- Zn2SnO4 (P4122) with 6.25% of the Zn sites occupied by Hf (1.5×10²¹ cm⁻³), dopants: neutral and periodic, site neighbors: 6 O, lattice: undoped r2SCAN, site symmetry: 2, SOC: off: DFT-r2SCAN (remark: the same calculation in HSE06 missed its lab check; another form is close in energy, and other methods may prefer it) theoretical E_g(charged) − E_g(neutral) for the undoped host with as many extra electrons in jellium -0.042 eV, increase in the optical gap ΔE_g,opt (undoped host, equal electron density in jellium) 1.892 eV, optical effective mass of the undoped host with the same number of electrons added in a jellium background 0.586 m0, bare plasma frequency ω_p of the dopant-free host with equally many electrons in jellium 2.70 eV
- hydroxyl-covered m-HfO2(001) bearing 7.6 bridging OH/nm², ordered monolayer of the silanetriol C12H28O3Si (O-H* + R-Si(OH)3 → O-Si(OH)2R* + H2O, R = dodecyl), coverage 3.79 molecules nm⁻², 1 per surface cell: rev-vdW-DF2 (remark: the silanes aren't cross-linked) number of tail bonds in the gauche conformation 0 per cell, average number of molecule–surface bonds 3 per molecule, mean molecule–substrate silicon–oxygen bond distance 1.80 Å, length of the bond between the molecule's oxygen atom and the surface hafnium atom 2.26 Å
- amorphous In-Ga-Zn-O (In:Ga:Zn = 2:1:3), O atom (bonded to 1 In and 2 Ga; 3.90 Å from the defect) at an O vacancy (charge +2; the missing O was bonded to 1 In, 1 Ga and 2 Zn; nearest metals Zn at 2.2 Å, Ga at 2.3 Å, Zn at 2.4 Å, In at 2.6 Å and Zn at 3.4 Å): LAK on r2SCAN geometries (remark: such values missed their lab check; a learned potential made the glass) ¹⁷O C_Q 3.80 MHz
- sapphire (Al2O3), substitutional Tc on the Al site (Tc_Al), charge +3, spin 1/2, about C1 symmetry, nucleus: O with 1 Tc at 1.85 Å and 3 Al at 1.93 to 2.13 Å, 1.85 Å from the atom with the most spin: DD-PBE0 on HSE06 geometries (remark: the sign means little, as η is near 1) eQV_zz/h at the ¹⁷O nucleus 3.51 MHz
- cubic SiC (3C, F-43m) with 3.12% of the carbon atoms replaced by cadmium (1.5×10²¹ cm⁻³), periodic charge-neutral doping, pristine r2SCAN lattice constants, SOC not included: LAK on r2SCAN geometries (remark: not checked against measurements; its carriers are neither clearly free nor bound) ΔE_V on doping (host-core aligned) -0.253 eV, unfolded spectral weight of the valence band maximum 83 %, Cd character at the top of the valence band 1.1 %, VBM exchange splitting ΔE_ex (minority − majority) 0.050 eV
- amorphous Si3N4 at surface coverages of 4.3 nm⁻² for NH2 and 4.3 nm⁻² for NH, band of the antisymmetric N-C stretch of CH3 bonded to N (mixed with the rock of CH3 bonded to N; the higher in wavenumber of 2 such; 3 modes per cell) at the reacting site after the step N-H* + Hf(NMe2)4 → N-Hf(NMe2)3* + HNMe2, A_cell = 1.2 nm²: DFT-PBEsol (remark: not checked against measurements; one small patch, and a learned potential made the glass; the product may have lower forms; rough, from few k-points) per-cell infrared absorption intensity summed over x and y in the surface plane 160 km/mol
- near-interfacial V_O defect with one N atom added, a-HfO2 on a-InGaZn4O7, z = 1.0 Å into amorphous HfO2, with z = 0 at interface 1: DFT-HSE06 (remark: one site in one model) net spin moment of the cell at charge +5 0.00 μB, d(N–O), shortest bond of the N atom, q = +5 1.202 Å, intrinsic atomic orbital charge, N atom, q = +5 0.33 e
- HfZrO4 [Pc], Al on Zr's site next to Sc on Hf's site, polar orthorhombic phase, Hf and Zr in alternate (001) planes, charge -1, spin 1/2, about C1 symmetry, nucleus: O with 1 Al at 1.98 Å, 1 Zr at 2.04 Å and 1 Hf at 2.13 Å, 2.5 Å from the atom with the most spin: r2SCAN on HSE06 geometries (remark: this charge is never the stable one; in a test radical the isotropic part was over 25% off the all-electron value) isotropic part of the ¹⁷O hyperfine tensor -20.3 MHz, anisotropic ¹⁷O hyperfine coupling constant b (A∥ = a + 2b) -16.0 MHz
- F at a subsurface interstitial site of the Si/Ti-terminated TiSi(210) surface, axes b < c < a, 1.0 F atoms/nm², most stable site up to 2.15 Å deep: rev-vdW-DF2 (remark: this method missed its lab check on pure metals; a host atom moved far off its site) ΔE_abs(F) vs. HF(g) − ½ H2(g) (< 0 exothermic) 1.19 eV, energy with respect to surface-adsorbed F 2.70 eV
- GaN, H–Li complex (H_i–Li_Ga), energetically preferred configuration in each charge state: DFT-HSE06 (remark: not checked against measurements) (0/+) charge transition level above the VBM 0.11 eV, pressure coefficient of the (+1/0) transition level relative to the valence band maximum -9 meV/GPa, pressure coefficient of the energy separation from the (+1/0) level up to the CBM 47 meV/GPa
- Si3Ge (P-4m2) doped with vanadium to 7.5×10²⁰ cm⁻³ (2.08% of the silicon sites), chemically ordered alloy, supercell of neutral dopants, mm2 dopant site with 2 Si and 2 Ge nearest neighbors, lattice constants from undoped r2SCAN, SOC not included: DFT-r2SCAN (remark: not checked against measurements; another form is close in energy, and other methods may prefer it) energy of the conduction-band valley on the Γ→Z line at 0.33 of its length relative to the CB minimum, undoped host 0.189 eV
- the reaction CH3N(CH2)CH3* → CH3N(CH)CH3* + H* on Al-terminated D023-ZrAl3(110): rev-vdW-DF2 (remark: not checked against measurements) energy of reaction with all species adsorbed separately 0.83 eV
- amorphous Ga-Zn oxide (Ga:Zn = 1:2), O atom (bonded to 1 Ga and 2 Zn; 2.69 Å from the defect) at an O vacancy holding one H (charge -1; as H on metal; the missing O was bonded to 1 Ga and 3 Zn; nearest metals Ga at 1.7 Å, Zn at 1.9 Å, Zn at 2.1 Å, Zn at 2.3 Å and Ga at 3.5 Å): DFT-r2SCAN (remark: not checked against measurements; a learned potential made the glass; metals trap two of the electrons, and in HSE06 such forms are almost never as stable as charge +1; without the cell's charged background, about 0.2 eV higher per unit of positive charge; with the core hole its sign may differ) O 1s BE shift (initial state only) vs. mean O BE of the defect-free film -0.34 eV, defect-induced initial-state shift in the O 1s binding energy of the same atom -0.30 eV
- Hf(C2O4)(OH)(H2O)4⁺ (aq), pentagonal bipyramidal, singlet, ligand bound by 2 carboxyl O; ligand, in any protonation state: oxalate: B3LYP-D4/C-PCM with no outer waters O–H distance for the bond involving the most positive hydrogen atom 0.972 Å, zero-point vibrational energy 357.9 kJ/mol, CN(Hf) 7
- geminal-silanol-terminated α-quartz SiO2(0001) (9.7 OH nm⁻²), etch step (*O)2SiCl2 + HCl(g) + H2O(g) → (*O)SiCl3 + *OH + H2O(g) (HCl breaking the Si-O back bond, with H2O as the proton's relay), 1.44 nm² slab model: HSE06-D3(BJ)//r2SCAN+rVV10 with a CCSD(T) cluster correction (remark: not checked against measurements) ΣE(isolated products) − ΣE(isolated reactants) 0.36 eV, ΔE (separated reactants → adsorbed products) 0.16 eV, desorption energy E_des of the volatile product 0.20 eV
- a-SiC:H with 42 at.% H (modeled as Si40C44H60), reaction Si-CH3 + HBr → Si-Br + CH4 of one molecule with one Si-CH3 bond, at one 1.89 Å bond picked as typical, with the attacked Si bonded to 3 C and 1 Si, and the leaving C to 3 H and 1 Si at angles of 107°, 107° and 119° to the bond, in the product: r2SCAN+rVV10 (remark: the glass is a bond-switching model) Bader effective charge of the Si being attacked 1.85 e, atoms-in-molecules (AIM) net charge of the molecule's bromine -0.68 e